First-principles data

strontium tin arsenide (Sr<sub>3</sub>Sn<sub>2</sub>As<sub>4</sub>) [C2/c]; r²SCAN+rVV10; centroid of the occupied As 4p PDOS (E<sub>VBM</sub> = 0): -1.91 eV
wittichenite Cu<sub>3</sub>BiS<sub>3</sub>; DFT-r2SCAN; centroid of the occupied S 3p PDOS (E<sub>VBM</sub> = 0): -4.08 eV
Sb<sub>3</sub>TeCl<sub>7</sub> [Cm]; r²SCAN+rVV10; centroid of the occupied Te 5p PDOS (E<sub>VBM</sub> = 0): -1.65 eV; Cl 3p orbital occupancy per atom: 5.4; centroid of the occupied Cl 3p PDOS (E<sub>VBM</sub> = 0): -2.76 eV
potassium thallium technetium bromide (KTlTcBr<sub>6</sub>) [P-31c]; r²SCAN+rVV10; centroid of the occupied Tc 4d PDOS (E<sub>VBM</sub> = 0): -2.92 eV; Br 4p orbital occupancy per atom: 5.4; centroid of the occupied Br 4p PDOS (E<sub>VBM</sub> = 0): -1.92 eV
HfCsHTe<sub>2</sub> [P2<sub>1</sub>/m]; r²SCAN+rVV10; centroid of the occupied Te 5s PDOS (E<sub>VBM</sub> = 0): -10.54 eV; Te 5p orbital occupancy per atom: 4.6; centroid of the occupied Te 5p PDOS (E<sub>VBM</sub> = 0): -1.96 eV
CuLaCaTeSe<sub>2</sub> [Cmcm]; r²SCAN+rVV10; centroid of the occupied Te 5s PDOS (E<sub>VBM</sub> = 0): -10.90 eV; Te 5p orbital occupancy per atom: 4.9; centroid of the occupied Te 5p PDOS (E<sub>VBM</sub> = 0): -2.46 eV; Se 4p orbital occupancy per atom: 4.9; centroid of the occupied Se 4p PDOS (E<sub>VBM</sub> = 0): -2.64 eV
rubidium protactinium arsenide (RbPaAs<sub>2</sub>) [R-3m]; r²SCAN+rVV10; centroid of the occupied As 4s PDOS (E<sub>VBM</sub> = 0): -9.13 eV; As 4p orbital occupancy per atom: 3.7; centroid of the occupied As 4p PDOS (E<sub>VBM</sub> = 0): -1.19 eV
CsCuPuSe3 [Cmcm]; r²SCAN+rVV10; centroid of the occupied Pu 5f PDOS (E<sub>VBM</sub> = 0): -1.38 eV; Se 4p orbital occupancy per atom: 4.6; centroid of the occupied Se 4p PDOS (E<sub>VBM</sub> = 0): -2.44 eV
cesium gold tantalum sulfide (Cs<sub>2</sub>AuTaS<sub>4</sub>) [Fddd]; r²SCAN+rVV10; centroid of the occupied S 3p PDOS (E<sub>VBM</sub> = 0): -2.34 eV
Tl2CuHgBr5 [Cmc21]; r²SCAN+rVV10; centroid of the occupied Hg 5d PDOS (E<sub>VBM</sub> = 0): -7.09 eV; Br 4p orbital occupancy per atom: 5.4; centroid of the occupied Br 4p PDOS (E<sub>VBM</sub> = 0): -3.23 eV
Li2AgPuCl8 [P-1]; r²SCAN+U; centroid of the occupied Cl 3p PDOS (E<sub>VBM</sub> = 0): -2.09 eV
In<sub>4</sub>Ba<sub>5</sub>Te<sub>4</sub>S<sub>7</sub> [Imm2]; r²SCAN+rVV10; centroid of the occupied Te 5s PDOS (E<sub>VBM</sub> = 0): -10.38 eV; Te 5p orbital occupancy per atom: 4.7; centroid of the occupied Te 5p PDOS (E<sub>VBM</sub> = 0): -1.74 eV; S 3p orbital occupancy per atom: 5.1; centroid of the occupied S 3p PDOS (E<sub>VBM</sub> = 0): -1.98 eV
cesium bismuth copper chloride (CsBiCuCl<sub>5</sub>) [C2/c]; r²SCAN+rVV10; centroid of the occupied Cu 3d PDOS (E<sub>VBM</sub> = 0): -0.53 eV; Cl 3p orbital occupancy per atom: 5.5; centroid of the occupied Cl 3p PDOS (E<sub>VBM</sub> = 0): -3.64 eV
rubidium indium bromide (Rb<sub>5</sub>InBr<sub>6</sub>) [C2/m]; r²SCAN+rVV10; centroid of the occupied Br 4p PDOS (E<sub>VBM</sub> = 0): -1.71 eV
thallium cadmium indium bromide (TlCd<sub>2</sub>InBr<sub>6</sub>) [C2/c]; r²SCAN+rVV10; centroid of the occupied In 5s PDOS (E<sub>VBM</sub> = 0): -2.35 eV; In 5p orbital occupancy per atom: 0.9; Br 4p orbital occupancy per atom: 5.5; centroid of the occupied Br 4p PDOS (E<sub>VBM</sub> = 0): -2.43 eV
cesium yttrium cobalt sulfide (CsYCoS<sub>3</sub>) [Cmcm]; r²SCAN+rVV10; centroid of the occupied S 3p PDOS (E<sub>VBM</sub> = 0): -2.41 eV